DFT results

ordered Sc2Se0.5S2.5, neutral S vacancy (V_S) (site 1 of 5) in a sheet, 30-atom cell
functional: optB88-vdW
remark: doubtful
conduction band minimum below the vacuum level: 5.33 eV

molybdomenite (PbSeO3), two-dimensional structure, 1 layer
functional: vdW-DF2
conduction band minimum below the vacuum level: 2.94 eV

WMoSTe3 (Pmc21), sheet, 2 layers
functional: MS2
remark: doubtful
conduction band minimum below the vacuum level: 3.70 eV

CsGeBr2Cl (Cm), (010) surface, 16.0 Å film
functional: rSCAN
conduction band minimum below the vacuum level: 3.26 eV